| Crystal | Symmetry | Functional | Remark | Average high-frequency dielectric constant | Orientationally averaged refractive index in the long-wavelength limit |
|---|---|---|---|---|---|
| Mg2Cd2SSe3 | P3m1 | GGA-PBEsol | doubtful | 5.742 | 2.396 |
| zinc metagermanate (ZnGeO3) | C2/c | GGA-PBEsol | - | 4.183 | 2.045 |